Simulation summary

transition-state theory on rev-vdW-DF2//r2SCAN+rVV10 (no better than guessing on published processes) gives the initial uptake of RuO4 with no inhibitor on bare Ru(0001) versus 4H-SiC(0001), with one H on each top Si atom (precursor at 10 Pa) (remark: this method missed its lab check on sticking probabilities; first steps on ideal surfaces, not a film's selectivity; this approach missed its lab check on selectivity; uptake on Ru(0001) may be too high) a log10 of the uptake rate on Ru(0001) over that on H-terminated SiC at 150 °C of 6.0, a log10 of the uptake rate on Ru(0001) over that on H-terminated SiC at 250 °C of 5.4 and a log10 of the uptake rate on Ru(0001) over that on H-terminated SiC at 350 °C of 4.9.